According to ωB97X-D3(BJ), gaseous SnCl(NMe2)⁻ (doublet, anion of: chloro(dimethylamido)tin) has a Sn-Cl distance of 2.542 Å, a Sn-N distance of 2.107 Å and a Cl-Sn-N angle of 94 degrees.
According to ωB97X-D3(BJ), gaseous SnCl2Br2⁻ (doublet, anion of: dibromodichlorotin) has a Sn-Cl distance (center to ligand) of 2.386 Å, a Sn-Br distance (center to ligand) of 2.647 Å, a Br-Sn-Br angle of 146 degrees, a Br-Sn-Cl angle of 101 degrees and a Cl-Sn-Cl angle of 100 degrees.
At the PBE0-D3(BJ) level, gaseous [SnCl4]2 shows a Sn-Cl distance (centre to ligand) of 2.290 Å, an intrinsic atomic orbital charge on the central Sn of 1.29 e, a Bader charge on the central Sn of 2.08 e and a distance between the two central atoms of 4.870 Å.
At the ωB97X-D3(BJ) level, gaseous SnCl2⁺ (doublet, cation of: tin dichloride) shows a Sn-Cl distance (center to ligand) of 2.255 Å and a Cl-Sn-Cl angle of 119 degrees.
At the PBE0-D3(BJ) level, gaseous SnCl4(NMe3) shows a Sn-Cl distance (centre to ligand) of 2.339 Å, a Sn-N distance (centre to ligand) of 2.401 Å, an intrinsic atomic orbital charge on the central Sn of 1.27 e and a Bader charge on the central Sn of 2.10 e.
According to PBE0-D3(BJ), gaseous SnCl2(NH2)2 has a Sn-Cl distance (centre to ligand) of 2.324 Å, a Sn-N distance (centre to ligand) of 1.999 Å, an intrinsic atomic orbital charge on the central Sn of 1.44 e and a Bader charge on the central Sn of 2.12 e.
At the ωB97X-D3(BJ) level, the gas-phase silylation SnCl4 + SiHCl3 → Sn(SiCl3)Cl3 + HCl shows a Sn-Cl distance (reacting bond in the first reactant) of 2.28 Å, a Sn-Cl Mayer bond order (reacting bond in the first reactant) of 1.04, a Hirshfeld charge on the Sn in the first reactant of 0.56 e, a H-Si distance (reacting bond in the second reactant) of 1.47 Å and a H-Si Mayer bond order (reacting bond in the second reactant) of 0.94.
According to ωB97X-D3(BJ), the product complex of the gas-phase ligand exchange SnCl4 + Al(C2H5)3 → Sn(C2H5)Cl3 + Al(C2H5)2Cl (singlet) has a Sn-Cl distance (bond that the reaction breaks) of 2.93 Å, a Sn-Cl Mayer bond order (bond that the reaction breaks) of 0.29, a Al-C distance (bond that the reaction breaks) of 4.13 Å, a Al-C Mayer bond order (bond that the reaction breaks) of 0.00, a Sn-C distance (bond that the reaction forms) of 2.11 Å and a Sn-C Mayer bond order (bond that the reaction forms) of 1.03.